DFT results

rock-salt Al$_{0.75}$Sc$_{0.25}$N with 18.8% Zr substitution and 6.25% compensating cation vacancies (both per cation site), stress-free, one quasi-random Al24Sc12Zr9N48 cell; r2SCAN+rVV10 (remark: the same calculation in HSE06 missed its lab check); calculated bandgap energy (counting any defect levels): 0.98 eV
an adlayer of tmeda on Al/Co-terminated CoAl(110), 1.6 nm² cell, tmeda: tetramethylethylenediamine; rev-vdW-DF2 (remark: not checked against measurements); average adsorption energy per adsorbate at a coverage of 0.6 nm⁻² (negative if bound): -1.45 eV; average adsorption energy per adsorbate at a coverage of 1.3 nm⁻² (negative if bound): -1.32 eV; average adsorption energy per adsorbate at a coverage of 1.9 nm⁻² (negative if bound): -1.06 eV
amorphous In-Ga-Zn-O (In:Ga:Zn = 1:3:2), O atom (bonded to 2 Ga and 1 Zn; 3.15 Å from the defect) at an O vacancy holding one H (charge +1; as H on metal; the missing O was bonded to 3 Ga; nearest metals Ga at 1.7 Å, Ga at 2.0 Å, Ga at 2.2 Å, Ga at 3.5 Å and Ga at 3.5 Å); DFT (r2SCAN) (remark: not checked against measurements; a learned potential made the glass; without the cell's charged background, about 0.2 eV higher per unit of positive charge; with the core hole its sign may differ); initial-state oxygen 1s core-electron binding energy minus its mean value in the film without defects: -0.10 eV; initial-state O 1s core-level shift (CLS) from the same atom's binding energy in the pristine structure: 0.12 eV
ferroelectric lithium niobate [R3c], substitutional Ru impurity at the Li site; DFT (r2SCAN); shortest Ru–O bond length, q = +7: 1.79 Å; off-center distance of the Ru dopant, charge state +7: 0.14 Å; shortest Ru–O bond length, q = +6: 1.77 Å; off-center distance of the Ru dopant, charge state +6: 0.14 Å; shortest Ru–O bond length, q = +5: 1.84 Å; off-center distance of the Ru dopant, charge state +5: 0.14 Å
gaseous Bi(SH), name: (sulfanyl)bismuth; r2SCAN-D4//ωB97X-D3(BJ) (remark: not checked against measurements); vertical IE: 7.78 eV; ionization energy (adiabatic): 7.81 eV; EA_v: 1.25 eV; AEA: 1.36 eV; VDE of the anion: 1.36 eV
gaseous MoMeF2, name: difluoro(methyl)molybdenum; ωB97M-V//ωB97X-D3(BJ); Mo 4d contribution to the orbital occupied by the extra electron at the optimized anion geometry: 72 %; F 2p contribution to the orbital occupied by the extra electron at the optimized anion geometry: 12 %; Mo 5s contribution to the orbital occupied by the extra electron at the optimized anion geometry: 9 %; excess-electron orbital weight outside the occupied free-atom shells (relaxed anion): 4 %; excess-electron orbital RMS radius (optimised anion): 1.4 Å
H_O at the 180° domain wall on (010) in polar orthorhombic HfO$_{2}$ (space group Pca2_1), with the tetragonal pattern kept and the polar layers in register, charge +1, defect at (0.25, 0.25, 0.25) of the non-polar parent's cell, 4-fold O site, one defect per 53 Å² of wall, wall moving with oxygen staying in its cation tetrahedron; PBEsol on r2SCAN+rVV10 geometries (remark: not checked against measurements; uncorrected for its images' field, which can attract the wall); ΔE‡ of the domain-wall step through the defect, easier direction: 0.074 eV; E$_{a}$ for the wall step through the defect, harder direction: 0.419 eV; ΔE$_{barrier}$ for the DW to pass the defect, overall, easier direction: 0.660 eV; ΔE$_{barrier}$ for the DW to pass the defect, overall, harder direction: 0.661 eV
V_O–2F complex near the interface of m-HfO$_{2}$(001) on a-SiO$_{2}$, 0.2 Å into the monoclinic HfO2 from interface 1; TASK (remark: one site in one model; a metastable level in HSE06; includes a wider rearrangement of the stack; the same calculation in HSE06 missed its lab check); CTL (0/-1) relative to the m-HfO$_{2}$ VBM: 5.29 eV; CTL (-1/-2) relative to the m-HfO$_{2}$ VBM: 5.10 eV
N on O's site in amorphous In-Ga oxide (In:Ga = 2:1), at an O site originally bonded to Ga at 1.92 Å, Ga at 1.94 Å, In at 2.06 Å, Fermi level at the conduction band minimum, against ½N2 and ½O2; HISS (remark: a learned potential made the glass; not checked against measurements, and a related check on crystals missed; one site in one model); charged-state formation energy (q = +1): 4.63 eV; charged-state formation energy (q = -1): 3.71 eV
clean (0001) surface of ruthenium, reaction HfCl4 → HfCl3* + Cl* at a full inhibitor layer of benzotriazole (bound by benzotriazole → C6H5N3*; 1.9 per nm²), 1.57 nm² cell, gas at 10 Pa; transition-state theory on optB88-vdW//r2SCAN+rVV10 (remark: not checked against measurements; with estimated vibrations); Arrhenius E$_{a}$ of the reaction from the adsorbed state at 250 °C: 0.23 eV; log10 of the forward rate constant from the adsorbed state (s⁻¹) at 250 °C: 10.9; log10(k$_{rev}$/s⁻¹) at 250 °C: 12.0; log10 of the gross forward rate per site in s⁻¹ at 250 °C, not corrected for the reverse reaction: 4.1
low-density amorphous InGaZnO$_{4}$ (5.24 g/cm³), O atom (bonded to 1 In, 1 Ga and 1 Zn at 1.81 to 2.13 Å), defect-free, quenched sample 2; LAK on r2SCAN geometries (remark: such values missed their lab check; a learned potential made the glass); C_Q (e²qQ/h) of ¹⁷O: 5.60 MHz
α-quartz germanium dioxide, W in an interstitial position; hybrid DFT (HSE06) (remark: a lower state may be missing; spin-orbit coupling matters here, and is left out; less sure for a partly filled d or f shell; a charge may not be stable; the host's gap may be too narrow; this method missed its lab check); charge-state transition level (4+/3+) referenced to the VBM: 2.31 eV; charge-state transition level (4+/3+) under the CBM: 3.54 eV; charge-state transition level (3+/2+) referenced to the VBM: 2.54 eV; charge-state transition level (3+/2+) under the CBM: 3.31 eV
β-silicon nitride [P6$_{3}$/m], substitutional Y impurity at the Si site, charge -2, spin 1/2, about Cs symmetry, nucleus: Si with 4 N at 1.62 to 1.76 Å, 3.07 Å from the atom with the most spin, mean of 2 alike; DD-PBE0 on HSE06 geometries (remark: this charge is never the stable one; the isotropic part lacks core polarization); Fermi-contact hyperfine coupling a for silicon-29: -59.0 MHz; b(²⁹Si) (A∥ = a + 2b): -2.58 MHz
the gas-phase reaction MoCl5 + Si(OH)(NH2)3 → Mo(OSi(NH2)3)Cl4 + HCl, second reactant: a molecular model of a silanol on nitride; surface modeled: silicon nitride; ωB97M-V//ωB97X-D3(BJ) (remark: not checked against measurements); molar reaction enthalpy Δ$_{r}$H at T = 298 K: -72.5 kJ mol⁻¹; reaction Gibbs energy Δ$_{r}$G at 100 °C and 1 bar: -64.0 kJ mol⁻¹; reaction Gibbs energy Δ$_{r}$G at 200 °C and 1 bar: -60.5 kJ mol⁻¹; reaction Gibbs energy Δ$_{r}$G at 300 °C and 1 bar: -56.8 kJ mol⁻¹; reaction Gibbs energy Δ$_{r}$G at 400 °C and 1 bar: -53.1 kJ mol⁻¹
clean (111) surface of copper, reaction [C4H9O3P]H* + RuCp2 → [C4H9O3P]Ru(C5H5)* + CpH (RuCp2 = bis(cyclopentadienyl)ruthenium) at a full inhibitor layer of butylphosphonic acid (bound by BuPO3H2 → PC4H10O3* + ½ H2; 5.4 per nm²), 1.48 nm² cell, gas at 10 Pa; transition-state theory on r2SCAN+rVV10 (remark: not checked against measurements; from a constrained structure, not a true saddle; the final products' energy is unknown; with estimated vibrations); log10(r$_{net}$ / s⁻¹) per site at 150 °C, competing reactions neglected: -68.3; log10(r$_{net}$ / s⁻¹) per site at 250 °C, competing reactions neglected: -55.2; log10(r$_{net}$ / s⁻¹) per site at 350 °C, competing reactions neglected: -46.3
Ge-O bond breaking by acid hydrolysis (H$_{3}$O⁺, aqueous) in the GeCl$_{3}$-OGeH$_{3}$ cluster model of GeO$_{2}$, 3 further explicit waters, etchant at 1 mol/L, associative path; LC-ωPBE-D3(BJ)/SMD//B3LYP-D4 (remark: this method missed its lab check); ΔG(separated reactants → reactant complex) at 25 °C: 38.7 kJ mol⁻¹; ΔG of TS1 for Ge-O bond formation at 25 °C with respect to the separate reactants: 64.9 kJ mol⁻¹; relative Gibbs energy of intermediate 1 (adduct, 25 °C, separated reactants = 0): 66.5 kJ mol⁻¹; Gibbs free energy change from the separated reactants to the second intermediate, an adduct, at 25 °C: 71.3 kJ mol⁻¹; ΔG(separated reactants → adduct IM3) at 25 °C: 54.3 kJ mol⁻¹; ΔG(TS4) vs. separated reactants (Ge–O cleavage, 25 °C): 69.3 kJ mol⁻¹
the gas-phase dissociation Zr(OtBu)2⁻ → Zr(OtBu) + OtBu⁻; ωB97M-V//ωB97X-D3(BJ) (remark: not checked against measurements); energy change on dissociation at 0 K: 3.91 eV
pristine TiN(100), reaction [C2F3O2]* + Ru(tmm)(CO)3 → [C2F3O2]Ru(tmm)(CO)2* + CO (Ru(tmm)(CO)3 = tricarbonyl(trimethylenemethane)ruthenium) at a full inhibitor layer of CF3COOH (bound by CF3COOH → C2O2F3* + ½ H2; 5.6 per nm²), less one molecule per cell,, 1.78 nm² cell; optB88-vdW//r2SCAN+rVV10 (remark: not checked against measurements; from a constrained structure, not a true saddle; its electronic state is in doubt); activation energy from the adsorbed state: 5.35 eV
NHCH$_{2}$CH$_{2}$N on Al/Ni-terminated NiAl(110); optB88-vdW//rev-vdW-DF2 (remark: the same calculation in rev-vdW-DF2 missed its lab check); ΔE$_{form}$ with NH$_{3}$, CH$_{4}$ and H$_{2}$ gases as the energy reference: 1.42 eV
the reaction AlCpCl* → Al(Cp)* + Cl* on Al/Ir-terminated IrAl(110); rev-vdW-DF2 (remark: this method puts whole depositions too far uphill); ΔE$_{rxn}$ (species adsorbed separately): 0.79 eV
gas-phase reaction WF6 + H2 → WHF5 + HF; transition-state theory on r2SCAN-D4//PBE0-D3(BJ) (remark: not checked against measurements); log10(k′/s⁻¹), with k′ the pseudo-first-order rate constant at 100 Pa co-reactant and 200 °C: -14.8; log10(k′/s⁻¹), with k′ the pseudo-first-order rate constant at 100 Pa co-reactant and 300 °C: -11.4; log10(k′/s⁻¹), with k′ the pseudo-first-order rate constant at 100 Pa co-reactant and 400 °C: -9.0
CH3CNCH* -> CH3CNC* + H* on δ-Ni2Si(100) with Ni termination, in the b < a < c setting; RPBE//rev-vdW-DF2; E$_{TS}$ − E$_{IS}$, with the adsorbed reactant as initial state: 0.74 eV
nickel (Ni) [Fm-3m], one carbon atom captured by a single vacancy, ferromagnetic, C next to 6 Ni, including the vacancy's formation, C taken from CH4 with release of H2; RPBE (remark: not checked against measurements); energy of solution ΔE$_{sol}$ (ZPE not included): 3.30 eV; ZPE-corrected solution energy: 2.77 eV
cubic indium oxide, Au in an interstitial position; DD-RSH-CAM (remark: a lower state may be missing; a charge may not be stable; this method missed its lab check on levels); zero-phonon line energy E$_{ZPL}$ for capture of an electron by the defect with charge +2: 2.18 eV; relaxation energy for electron capture in charge state +2: 1.14 eV; average phonon energy ⟨ħω⟩ for electron trapping at a defect of charge +2: 48 meV; classical NMP barrier (e⁻ capture, initial charge state +2): 0.24 eV; free-to-bound emission peak (radiative electron capture, initial q = +2): 1.04 eV; free-to-bound emission linewidth at 300 K (electron capture in charge state +2): 0.64 eV
clean In-adatom InN(0001)-(2×2) surface, reaction SiH4(g) → SiH3* + H* (dissociative adsorption; SiH3 goes to the In adatom and H to the In rest atom) at an adatom and the nearest rest atom (bare In and bare In), 1.30 nm² cell; transition-state theory on rev-vdW-DF2//r2SCAN+rVV10 (remark: r2SCAN+rVV10 missed its lab check on barriers; its electronic state is in doubt; other bonds change too); log10(rate/s⁻¹) per free site from the gas at 1 Torr, 400 °C: 2.5; log10(rate/s⁻¹) per free site from the gas at 1 Torr, 550 °C: 2.5; log10(rate/s⁻¹) per free site from the gas at 1 Torr, 700 °C: 2.5
Σ25(710) symmetric tilt grain boundary about the [001] axis in body-centered cubic iron; DFT (r2SCAN) (remark: r2SCAN probably overstates its magnetism); shortest Fe-Fe distance: 2.35 Å
conversion of adsorbed CCHCHCHCHCC and adsorbed oxygen into adsorbed CCCHCHCHCC and adsorbed OH on Mo(110); harmonic transition-state theory on optB88-vdW//rev-vdW-DF2 (remark: the same calculation in rev-vdW-DF2 missed its lab check on barriers); log10 of the forward rate constant in site⁻¹ s⁻¹ at 200 °C and unit coverages: -7.6; log10 of the forward rate constant in site⁻¹ s⁻¹ at 300 °C and unit coverages: -4.0; log10 of the forward rate constant in site⁻¹ s⁻¹ at 400 °C and unit coverages: -1.4; log10 of the reverse rate constant in s⁻¹ at 300 °C, per site at unit coverages: 4.0
monoclinic hafnium oxide [P2$_{1}$/c], substitutional Te impurity at the O site, charge 0, on the O site with 3 Hf at 2.04 to 2.14 Å; DFT (r2SCAN) (remark: such values missed their lab check, which had only other elements; the frozen core may make Hf's shifts 10 to 20% too large); initial-state Hf 4f core-level binding-energy shift relative to the perfect crystal (single atom 2.6 Å from the defect center, lower value of the 2 inequivalent sites at that distance): -0.18 eV; initial-state Hf 4f core-level binding energy shift relative to the pristine crystal for an atom 2.6 Å from the defect center (higher value of 2 inequivalent site types at that distance): -0.12 eV; initial-state shift in Hf 4f core-electron binding energy (ΔCEBE) from its perfect-crystal value, for a single atom 2.8 Å from the defect center: 0.15 eV; initial-state shift in Hf 4f core-electron binding energy (ΔCEBE) from its perfect-crystal value, for a single atom 2.9 Å from the defect center: 0.01 eV; initial-state shift in Hf 4f core-electron binding energy (ΔCEBE) from its perfect-crystal value, for a single atom 3.2 Å from the defect center: 0.09 eV; initial-state shift in Hf 4f core-electron binding energy (ΔCEBE) from its perfect-crystal value, for a single atom 3.4 Å from the defect center: 0.26 eV
tetragonal lead titanate, substitutional Cl impurity at the O site, on the 1b site with 1 Ti neighbours at a mean 1.76 Å, with the pure elements as reservoirs; rev-vdW-DF2 with HSE06 band edges (remark: not checked against measurements); formation energy (E$_{F}$ = E$_{g}$/2): 1.87 eV; thermodynamically stable charge state at E$_{F}$ = E$_{VBM}$ + E$_{g}$/2: 1 e
gas-phase dissociative ionization e⁻ + ZnMe2(NCMe) → ZnMe(NCMe)⁺ + CH3 + 2 e⁻, NCMe: acetonitrile; ωB97M-V//ωB97X-D3(BJ) (remark: not checked against measurements); 0 K thermochemical threshold energy: 7.94 eV
Al2O3 on GaN(0001), N atom (bonded to 3 Ga at 1.91 to 2.00 Å and 1 Al at 1.92 Å; 2.4 Å from the defect's centre; 0.7 Å into the GaN from the interface at the N face (000-1) of GaN) at interstitial H (charge -1; 2.2 Å into the GaN from the interface at the N face (000-1) of GaN) in a stack; HSE06 ΔSCF (remark: atoms' shifts narrowly missed their lab check; one small model of the interface; the glass has partly ordered); N 1s core-level shift relative to the same atom in the defect-free structure: -0.85 eV
amorphous TiO$_{2}$ film surface with an areal OH density of 4.1/nm², H2O adsorbed on a full inhibitor layer of bis(dimethylamino)dimethylsilane (bound by SiMe2(NMe2)2 + H* → SiC4H12N* + C2H7N; 2.0 per nm²), 1.46 nm² cell; transition-state theory on rev-vdW-DF2//r2SCAN+rVV10 (remark: r2SCAN+rVV10 missed its lab check on layers' densities and losses; one patch of a glass that a learned potential made); activation energy for molecular desorption from the Arrhenius equation at 250 °C: 0.51 eV; 150 °C rate constant for desorption as the intact molecule, as log10(k/s⁻¹): 10.7; 250 °C rate constant for desorption as the intact molecule, as log10(k/s⁻¹): 11.8; 350 °C rate constant for desorption as the intact molecule, as log10(k/s⁻¹): 12.6; 450 °C rate constant for desorption as the intact molecule, as log10(k/s⁻¹): 13.2